Calculated properties

NaTaSO$_{2}$ (No. 123) ((110)-plane biaxial strain: -1%) was studied in LDA, where its electron effective mass equals 0.25 m0.
Hg$_{2}$Zn$_{3}$S$_{4}$Se (No. 44) (shear strain of +1.5% between the [100] and [010] directions) was studied in mBJ, where its electron effective mass equals 0.21 m0.
Within LDA, ScGe$_{2}$SbSe$_{5}$ (No. 156) is found to have an electron effective mass of 0.58 m0.
Within TASK, Sr2HfTiO6 (P4/mmm) (remark: doubtful) is found to have an electron effective mass of 0.77 m0.
Within RPBE, Rb$_{4}$HCl$_{3}$ (No. 74) is found to have an electron effective mass of 0.84 m0.
Within r²SCAN, Ba2BiTaO6 (Fm-3m) is found to have an electron effective mass of 0.79 m0.
Within r²SCAN, BaAl2TiO6 (P4/mmm) is found to have an electron effective mass of 1.04 m0.
1T-HfSe2 (P-3m1) (+3% biaxial strain in the (0001) plane, other dimensions held) was studied in LDA, where its electron effective mass equals 0.50 m0.
ScGe2TaO6 (Fm-3m) was studied in TPSS, where its electron effective mass equals 0.28 m0.
AlGaHfMoO$_{8}$ (No. 8) ((010)-plane biaxial strain: +2.4%) was studied in GGA-PBEsol, where its electron effective mass equals 2.15 m0.
Within GGA-PBE, Bi$_{4}$Ti$_{3}$O$_{12}$ (BIT) (No. 12) ((001)-plane biaxial strain: -0.8%) is found to have an electron effective mass of 0.54 m0.
Y2LuScO6 (P-6m2) was studied in GGA-PBEsol, where its electron effective mass equals 0.93 m0.
Within GGA-PBEsol, GaAl$_{5}$P$_{6}$ (No. 8) (+3% biaxial strain parallel to (100), zero out-of-plane strain) is found to have an electron effective mass of 0.35 m0.
Within GGA-PBE, KLaAl2As2 (Pm) (remark: doubtful: the gap is so narrow that the bands may be inverted) is found to have an electron effective mass of 0.24 m0.
Al$_{2}$BN$_{3}$ (No. 156) (pressurized to 2 GPa) was studied in r²SCAN (remark: doubtful), where its electron effective mass equals 0.65 m0.
A sheet of V2MoO8 (+0.5% uniaxial strain along a shortest lattice vector) was studied in r²SCAN, where its electron effective mass equals 0.98 m0.
Within GGA-PBE, omeiite (OsAs$_{2}$) ((010)-plane biaxial strain: +1%) is found to have an electron effective mass of 0.30 m0.
Within GGA-PBE, GaVO4 (Cmmm) is found to have an electron effective mass of 0.70 m0.
Within r²SCAN, BaSrTi$_{2}$O$_{6}$ (BST 50/50) (No. 123) (uniaxially strained by -2.4% along [100]) is found to have an electron effective mass of 0.61 m0.
YScAlN$_{3}$ (No. 44) was studied in optB88-vdW (remark: doubtful), where its electron effective mass equals 0.31 m0.
Ba$_{3}$Al$_{2}$HfO$_{8}$ (No. 8) was studied in GGA-PBEsol, where its electron effective mass equals 0.54 m0.
CaCdS$_{2}$O$_{8}$ (No. 38) (uniaxially strained by -1.2% along [100]) was studied in LDA, where its electron effective mass equals 0.52 m0.
A sheet of GeSb2STe3 was studied in r²SCAN, where its electron effective mass equals 0.18 m0.
Within r²SCAN, SnWO$_{5}$ (No. 107) (pressurized to 12 GPa) (remark: doubtful) is found to have an electron effective mass of 1.11 m0.